{"formula": "Ba3 N6 Ti2 V1", "sg": "P4/nmm", "xc": "r2SCAN", "maximum local magnetic moment [μB]": 0.63, "μ0M [T]": 0.00, "magnitude of the spin polarisation of the Fermi-level density of states [%]": 0.00, "ferromagnetic stabilization energy relative to the lowest competing magnetic order [meV per magnetic atom]": -18}